Calculated properties

r2SCAN+rVV10 shifted to the HSE06 gap gives C18H13BrO2S in P21 a η_max of an ideal 0.5 μm thick solar cell (direct transitions only) of 6.6 %.

r2SCAN+U shifted to the HSE06 gap gives Ba2Cu2FeF12 in P-1 a η_max of an ideal 0.5 μm thick solar cell (direct transitions only) of 7.8 %.

r2SCAN+U+rVV10 shifted to the HSE06 gap gives KTi2Cl6 in C2/m, #12 a η_max of an ideal 0.5 μm thick solar cell (direct transitions only) of 20.2 %.

r2SCAN+U shifted to the HSE06 gap predicts that NaMgCo2F8 in Cmmm, #65 has a η_max of an ideal 0.5 μm thick solar cell (direct transitions only) of 2.3 %.

r2SCAN shifted to the HSE06 gap predicts that SmBiO3 in C2/m, #12 (remark: 4f levels left out) has a η_max of an ideal 0.5 μm thick solar cell (direct transitions only) of 0.7 %.

r2SCAN+rVV10 shifted to the HSE06 gap gives (CNS3Br)(AsF6) in P-1, #2 a η_max of an ideal 0.5 μm thick solar cell (direct transitions only) of 12.5 %.

r2SCAN shifted to the HSE06 gap gives EuRhF6 in P-1 a η_max of an ideal 0.5 μm thick solar cell (direct transitions only) of 13.4 %.

r2SCAN shifted to the HSE06 gap predicts that Cu2(HF)2(HF2)F2 in C2/c, #15 has a η_max of an ideal 0.5 μm thick solar cell (direct transitions only) of 6.6 %.

r2SCAN shifted to the HSE06 gap predicts that CuNbF6 in Fm-3m, #225 has a η_max of an ideal 0.5 μm thick solar cell (direct transitions only) of 9.6 %.

r2SCAN+U shifted to the HSE06 gap predicts that trirutile LiFe2F6 in P42/mnm, #136 has a η_max of an ideal 0.5 μm thick solar cell (direct transitions only) of 2.8 %.

r2SCAN+rVV10 shifted to the HSE06 gap predicts that C16H10O4 in P21/c has a η_max of an ideal 0.5 μm thick solar cell (direct transitions only) of 9.6 %.